First-principles data

Formula, Space group, Case, Method, Remark, V/N [Å³/atom]
RbMgTlF4, I4mm, -2.4% biaxial strain in the (001) plane, GGA-PBEsol, -, 15.8
MnW3B8, Fmmm, -, r2SCAN+rVV10, not the ground state, 8.6
BiCaBO4, C2/m, -, MACE-MPA-0+D3(BJ) (machine-learned potential), -, 13.2
AlGa2In3N6, P3m1, -, DFT-LDA, -, 13.0